First-principles data

loss of one N atom from adsorbed N2O to the Mo(110) surface, leaving NO* and N*, at a CO precoverage of 10.7 per nm², 1.12 nm² surface supercell by rev-vdW-DF2 (remark: the barrier may be too high, as the path starts above the reactants' lowest state) -> nitrogen–nitrogen distance in the transition structure (bond being broken) 1.55 Å, modulus of the imaginary harmonic frequency of the transition structure on a rigid slab 142 1/cm, net atomic Bader charges summed over the adsorbate in the transition state -1.10 e, zero-point energy contribution to the forward activation barrier -0.02 eV